First-principles data

r2SCAN meta-GGA run on HfTi7N4 in Amm2, neutral Ti vacancy (site 3 of 4), 24-atom cell, from the pure elements finished: E_form = 3.95 eV
PET-OMat-S (machine-learned potential) run on rhombohedral ordered Mg0.5Zn0.5O in R-3m, rhombohedral, neutral Zn vacancy, -1.5% biaxial strain in the (0001) plane (cubic {111}), 28-atom supercell, referenced to the pure elements finished: E_form = 4.51 eV
vdW-DF-cx run on zinc-blende gallium(III) antimonide, neutral Ga vacancy, supercell of 32 atoms, under antimony-rich conditions (remark: doubtful: it includes the strain energy of another functional's geometry) finished: E_form = 1.44 eV
PET-MAD-S 1.6 (machine-learned potential) run on hexagonal ordered Mo0.5W0.5N in P-6m2, hexagonal, neutral Mo vacancy, pure-element reservoirs, 32-atom supercell finished: E_form = -1.16 eV
PET-OMAD-S (machine-learned potential) run on HfTaN2 in P-6m2, neutral Ta vacancy, 36-atom cell, from the pure elements finished: E_form = 2.26 eV
r2SCAN meta-GGA run on GeSb2Te4 (GST-124), neutral Sb vacancy (site 2 of 2) in a sheet, pure-element reservoirs, 28-atom supercell (remark: doubtful: it includes the strain energy of another functional's geometry) finished: E_form = 1.53 eV
PET-OMat-S (machine-learned potential) run on orthorhombic ordered Ga0.75Al0.25P in Pmm2, orthorhombic, neutral Al on the P site (next to 4 Ga), pure-element reservoirs, 32-atom supercell finished: E_form = 2.92 eV
revPBE+D3(BJ) run on orthorhombic Al2AsPO8 in P222, orthorhombic, neutral interstitial O, pure-element reservoirs, 24-atom supercell (remark: doubtful: it includes the strain energy of another functional's geometry) finished: E_form = 1.11 eV